Simulation summary

Compound  Space group  Case  Theory  Result
Ba2Pt2Pd2Sb3  I-4m2  -  LDA  density of electronic states g(E) within roughly 0.2 eV on either side of the Fermi level 0.459 states/eV per atom
LaLuCu2O6  R32  at p = 8 GPa  r²SCAN  lattice parameter a 5.383 Å; unit-cell edge length c 12.65 Å; density 8.427 g/cm3; average nearest-neighbour interatomic distance 1.993 Å; min. Cu–1NN distance 1.909 Å; largest Cu–ligand distance in the first coordination shell 1.935 Å
MnZn7  R-3m  -  PBEsol  lattice parameter a 5.348 Å; unit-cell edge length c 13.09 Å; density 7.879 g/cm3; average nearest-neighbour interatomic distance 2.672 Å
CdHg2S2Se  R3m  -1.5% biaxial strain in the (0001) plane  r²SCAN+D4  elastic strain energy 3.562 meV atom⁻¹; avg. in-plane stress (+ = tension) -1.350 GPa